orthorhombic lead bromide (PbBr$_2$) in Pnma, two-dimensional (2D) nanosheet, 2 monolayers by rev-vdW-DF2 → theoretical electronic band gap 2.56 eV